| formula | space group | case | method | remark | result |
|---|---|---|---|---|---|
| normal Ge-O bond in the near-interface region of the GeO$_{2}$/Ge(001) stack | - | 1.4 Å into the amorphous GeO2 from interface 1, total charge 0, reaction: among the atoms of Ge-O + H2O, a step that breaks Ge-O and O-H and forms Ge-O and O-H | HSE | one path at one site in one model; not checked against measurements | reaction energy (final less initial state) 0.30 eV |
| the gas-phase ion-pair formation e⁻ + SnMe2(NMe2) → SnMe2⁻ + NMe2⁺ (rearranged) + e⁻ | - | - | B2GP-PLYP-D3(BJ)//ωB97X-D3(BJ) | not checked against measurements | thermochemical threshold energy at 0 K 6.61 eV |
| gaseous P(NH2)2 | - | name: diamidophosphorus | binary-encounter-Bethe (BEB) theory on G0W0 levels//ωB97X-D3(BJ) | not checked against measurements | total electron-impact ionization cross section at 50 eV 9.35 Å²; total electron-impact ionization cross section at 70 eV 9.68 Å²; total electron-impact ionization cross section at 100 eV 9.27 Å²; total electron-impact ionization cross section at 200 eV 7.21 Å²; total electron-impact ionization cross section at 500 eV 4.17 Å²; total electron-impact ionization cross section at 1000 eV 2.51 Å² |
| amorphous mixed oxide of indium, gallium and zinc in the atomic proportions 3:2:1 | - | Zn atom (bonded to 3 O and 1 H; to 4 O without the defect; 1.66 Å from the defect) at an O vacancy holding two H (charge 0; as two H on metals; the missing O was bonded to 2 In, 1 Ga and 1 Zn; nearest metals Zn at 1.7 Å, Ga at 2.0 Å, In at 2.8 Å, In at 2.8 Å and In at 3.2 Å) | LAK on r2SCAN geometries | such values missed their lab check; a learned potential made the glass; includes a lasting rearrangement of the glass | quadrupole coupling C_Q of ⁶⁷Zn 17.2 MHz |
| 4H-SiC | #186 | pair made of C on the Si site and a Mg-on-Si substitution (CSi–MgSi), 4H polytype, charge -1, spin 1/2, on the quasi-cubic site of Si and the quasi-cubic site of Si, about C1 symmetry, nucleus: C with 3 Si at 1.82 to 1.83 Å and 1 Mg at 2.08 Å, 3.42 Å from the atom with the most spin | r2SCAN on HSE06 geometries | rough, as it's sensitive to the k-mesh; in a test radical the isotropic part was over 25% off the all-electron value | isotropic ¹³C hyperfine coupling a 5.99 MHz; axial ¹³C hyperfine coupling b (A∥ = a + 2b) 3.06 MHz |
| rutile TiO2 | P42/mnm | Ru on Ti's site, net spin 3 μB at charge +1 and 2 μB at charge 0, in a metastable form at charge +1 | r2SCAN + one-dimensional multiphonon theory with HSE06 coupling | the carrier changes its orbital on the way; depends on the cell's size; the host also self-traps holes; other routes probably dominate; such values missed their lab check badly, and real capture can be far faster | direct multiphonon capture cross-section at 300 K (hole capture at charge 0) 8.1e-20 cm² |
| transition state of the gas-phase addition MoO2Cl2 + SiH3N(CH3)2 → MoO(N(CH3)2)(SiH3O)Cl2 | - | singlet PES | ωB97X-D3(BJ) | - | magnitude of the imaginary frequency 185 cm-1; total Hirshfeld charge on the first reactant's atoms -0.02 e |
| Co substituting for Ru at the Σ5 (210)[001] symmetric tilt grain boundary in CsCl-type RuAl | - | 0.84 solute atoms per nm² | LDA | - | magnetic moment of the Co solute 1.05 μB |
| wurtzite GaN | P63mc | In on Ga's site next to interstitial Ga, in its lowest form at each charge | HSE | not checked against measurements | change in formation energy at a hydrostatic volume change of -1.5% (charge +3, Fermi level at the valence band top) 409 meV; change in formation energy at a hydrostatic volume change of +1.5% (charge +3, Fermi level at the valence band top) -400 meV; change in formation energy at -2% biaxial strain in the (001) plane (charge +3, Fermi level at the valence band top) 1081 meV; change in formation energy at +2% biaxial strain in the (001) plane (charge +3, Fermi level at the valence band top) -599 meV; change in formation energy at -1% strain under uniaxial stress along [100] in the most favourable orientation (charge +3, Fermi level at the valence band top) 278 meV; change in formation energy at +1% strain under uniaxial stress along [100] in the most favourable orientation (charge +3, Fermi level at the valence band top) -89 meV |
| amorphous Al$_{2}$O$_{3}$/amorphous InGaZnO$_{4}$ heterostructure | - | Zn atom (bonded to 4 O at 1.92 to 2.08 Å; 3.3 Å from the defect's centre; 1.7 Å into the amorphous InGaZnO4 from the interface) at an O vacancy with added 2 H (charge +4; 1.9 Å into the amorphous InGaZnO4 from the interface) in a stack | r2SCAN ΔSCF on HSE06 geometries | atoms' shifts narrowly missed their lab check; one small model of the interface; includes a wider rearrangement of the stack; atoms move off their sites; the passivant doesn't stay bonded at the defect | core-level Zn 2p binding-energy shift (relative to the same atom without the defect) 0.70 eV |
| *CH$_{3}$CH$_{2}$OH → *CH$_{3}$CH$_{2}$O + *H on Ru(0001) predosed with chlorine to 5.9 atoms nm⁻² | - | 1.02 nm² of surface per periodic cell | harmonic transition-state theory on r2SCAN+rVV10//rev-vdW-DF2 | the same calculation in rev-vdW-DF2 missed its lab check on clean surfaces' barriers; any barrier to entering the layer is left out | log10 of the reaction probability per collision from the gas (300 °C, if the layer doesn't block it) -1.7 |
| H-terminated Si(100)-(2×1) (one H per dimer atom) | - | band of the C-C stretch of CH bonded to two C and Ru (mixed with the bend of CH bonded to two C and Ru; the 3rd highest in wavenumber of 3 such; 2 modes per cell) at the reacting site after the step Si-H* + Ru(EtCp)(dmpd) → Si-Ru(EtCp)* + Hdmpd (dmpd = 2,4-dimethylpentadienyl), cell covering 1.2 square nanometres | rev-vdW-DF2 | the product may have lower forms | mean length of the stretching bonds 1.444 Å |